DD-r2SCAN gives the hafnium–vacancy complex (Hf_Ge–V_Ge) in hexagonal GeO2 (minimum-energy configuration at every charge state) (remark: depends on the cell's size; not checked against measurements) a pressure coefficient of the energy separation from the VBM up to the (0/-1) level of 131 meV/GPa and a pressure coefficient of E_C − ε(0/-1) of -84 meV/GPa.